Calculations on an H atom (neighbours Zn at 1.81 Å (which has 4 O); nearest O at 2.33 and 2.39 Å) with the most spin in its sphere at interstitial H (charge 0; as H on metal; nearest metals Zn at 1.8 Å, Zn at 2.4 Å, Ga at 2.7 Å, Ga at 2.8 Å and In at 3.3 Å) in amorphous In-Ga-Zn oxide (In:Ga:Zn = 1:3:6) with LAK on r²SCAN geometries (remark: a learned potential made the glass; the structure isn't a minimum in HSE06; this form is never the stable one in HSE06) yield an isotropic ¹H hyperfine coupling of 1034 MHz, a principal ¹H hyperfine value (smallest in size) of 1032 MHz, a principal ¹H hyperfine value (middle in size) of 1035 MHz and a principal ¹H hyperfine value (largest in size) of 1037 MHz. With RPBE ΔSCF on r²SCAN+rVV10 geometries, we obtain for a surface O atom (bonded to 2 Ru, and to Ge of the adsorbate; 0.5 Å above the adsorbate-free surface's top heavy atom) beside reacted GeCl4 (split into Cl2Ge (on O and Ru) and 2 × Cl (on Ru)) on O-precovered Ru(0001) (0.25 ML, hcp sites, 2×2) (coverage 0.99 per nm²) (remark: its lab check passed, but had no case like this; other products may be lower) a core-level O 1s binding energy (from the Fermi level, calibrated to one measured line) of 529.83 eV. With r²SCAN with a full core hole, we obtain for an O atom (of a hydroxyl; neighbours Ga at 1.88 Å (which has 4 O), Zn at 2.05 Å (5 O), Zn at 2.24 Å (5 O); H at 1.010 Å; 1.01 Å from the defect) at interstitial H (charge +1; as a hydroxyl; nearest metals Zn at 2.3 Å, Ga at 2.4 Å, Ga at 2.7 Å, Zn at 2.8 Å and Zn at 3.2 Å) in amorphous multicomponent oxide with In, Ga and Zn cations in a mole ratio of 1:1:4 (1 eV broadening, energy scale calibrated to ZnO's measured peak) (remark: not checked against measurements; a learned potential made the glass; includes a lasting rearrangement of the glass) a peak cross-section of the O K-edge absorption (1st of 2 peaks) of 1.21 Mb and a peak cross-section of the O K-edge absorption (2nd of 2 peaks) of 1.48 Mb. With HSE06 hybrid DFT, we obtain for a substitutional nitrogen impurity (N_O) in amorphous In-Ga-Zn-O of composition In:Ga:Zn = 1:1:2 (at an O site originally bonded to Ga at 1.88 Å, Zn at 2.02 Å, Zn at 2.07 Å, Zn at 2.08 Å) (remark: a learned potential made the glass; not checked against measurements, and a related check on crystals missed; the RPA puts such levels lower in energy; one site in one model; may include the glass's own relaxation; includes a lasting rearrangement of the glass) a transition level below conduction band (+1/-1) of 1.59 eV. Calculations on the initial uptake of bis(cyclopentadienyl)ruthenium after the inhibitor acetylacetone (enol) (100 Pa; a full layer wherever it stays) on bare Ru(0001) versus amorphous SiO2 with 4.1 OH per nm² (precursor at 10 Pa) with transition-state theory on rev-vdW-DF2//r²SCAN+rVV10 (no better than guessing on published processes) (remark: this method missed its lab check on sticking probabilities; first steps on ideal surfaces, not a film's selectivity; one patch of a glass that a learned potential made; the slab has a lower form; this approach missed its lab check on selectivity; uptake on Ru(0001) may be too high) yield a log10 of the uptake rate on Ru(0001) over that on SiO2 (150 °C) of 6.2, a log10 of the uptake rate on Ru(0001) over that on SiO2 (250 °C) of 4.1 and a log10 of the uptake rate on Ru(0001) over that on SiO2 (350 °C) of 2.7. Calculations on parkerite-type Ni₃Bi₂Se₂ (r2SCAN structure, axes c < b < a) with HSE06 + Boltzmann transport with a constant mean free path (remark: the same calculation in r2SCAN missed its lab check) yield an ordinary weak-field Hall coefficient at 295 K (negative if electron-like) (averaged over directions) of 2.05 ×10⁻¹⁰ m³/C. With rev-vdW-DF2//r²SCAN+rVV10, we obtain for tetrakis(dimethylamido)molybdenum adsorbed on clean Co(0001) surface (0.84 nm² cell) (remark: this method missed its lab check on desorption; crowded by its periodic images) a molecular adsorption energy (negative if bound) of -2.51 eV. Calculations on an O atom (of a hydroxyl; neighbours In at 2.16 Å (which has 6 O), Zn at 2.16 Å (5 O), Zn at 2.18 Å (5 O); H at 0.966 Å; 0.97 Å from the defect) at interstitial H (charge +1; as a hydroxyl; nearest metals Zn at 2.6 Å, Zn at 2.6 Å, In at 2.6 Å, Zn at 2.8 Å and Zn at 2.8 Å) in amorphous In-Ga-Zn oxide (In:Ga:Zn = 5:1:6) with r2SCAN meta-GGA (remark: not checked against measurements; a learned potential made the glass; includes a lasting rearrangement of the glass; without the cell's charged background, about 0.2 eV higher per unit of positive charge; with the core hole its sign may differ) yield an initial-state O 1s binding-energy shift (relative to its element's mean in the defect-free film) of 0.41 eV and an initial-state O 1s binding-energy shift (relative to the same atom without the defect) of 0.85 eV.